(001)-oriented Fe2Ni5Pt2 surface (space group C2/m), 12.5 Å film by r2SCAN → WF 5.06 eV
MgRuCoSi (space group F-43m), (110) surface, 12.3 Å film by HISS (remark: doubtful: it includes the strain energy of another functional's geometry) → surface energy σ 2.17 J/m^2
BrClZr, neutral Br-on-Cl antisite in a sheet, 36-atom cell by PBEsol → thickness t measured between outermost atomic centres 3.948 Å, average nearest-neighbor outward relaxation at the defect site -0.006 Å, max. displacement of host atoms 0.032 Å
Cu4La4O4SSe3 (space group P4mm) by GW (G₀W₀@r2SCAN) → computed max. energy gap near EF 2.466 eV, computed occupied-unoccupied gap 2.466 eV
Pt3Cu4 (space group I4/mmm), (001) surface, 12.1 Å film by HSEsol (remark: doubtful: it includes the strain energy of another functional's geometry) → surface energy σ 2.16 J/m^2
CaCu2O3 (space group Pmmn), Sc-for-Ca substitution, 1 in 8 by LDA (remark: doubtful: it includes the strain energy of another functional's geometry) → substitutional energy -1.94 eV
K4MnCl6 (space group Im-3m), Br substituting for Cl, 1 in 18 by SevenNet-0+D3(BJ) (machine-learned potential) → substitutional energy 0.33 eV
Mg2Pd5Pt7Sc2 (space group I-42m) by MS1 → N(E) within ~0.4 eV of EF 0.754 states/eV per atom
SrO2 (space group C2/c), (010) surface, 3.8 Å film by r2SCAN+rVV10 → electron affinity χ 1.52 eV
ordered WVS3.5Se0.5 (space group P3m1), neutral missing vanadium atom (next to 6 S), 36-atom cell, from the pure elements by PBEsol (remark: doubtful: it includes the strain energy of another functional's geometry) → formation enthalpy 5.38 eV
Li2SO4 (space group Cmcm) by r2SCAN+rVV10 → computed max. energy gap near EF 7.114 eV, computed occupied-unoccupied gap 7.114 eV
(110)-oriented Mo3TaTi2 surface (space group P4mm), 6.7 Å film by BEEF-vdW → N(E) within ~0.2 eV of EF 1.063 states/eV per atom
(11-20)-oriented ordered K0.5Na0.5CdSb surface (space group P-3m1), 4.8 Å film by PBEsol+D3 (remark: doubtful: it includes the strain energy of another functional's geometry) → surface energy σ 0.56 J/m^2
GaRuScZr (space group P4mm) by PET-OMAD-S (machine-learned potential) → C44 64.27 GPa, Poisson's ratio from the Hill-averaged bulk and shear moduli 0.305, aggregate compressional wave velocity VP 5.114 km/s, speed of sound (shear waves, polycrystal) 2.710 km/s, elastic Debye temperature θD 348.4 K
ordered Hf0.25Zr0.75SSe (space group P3), Sb-for-S substitution (next to 1 Hf and 2 Zr), 1 in 12 by LDA (remark: doubtful: it includes the strain energy of another functional's geometry) → substitutional energy 3.06 eV
FeNi6 (space group I4/mmm) by N12 → N(E) within ~0.4 eV of EF 1.385 states/eV per atom, spin polarization P close to the Fermi level -51.90 %, maximum atom-resolved spin moment 2.462 μ_B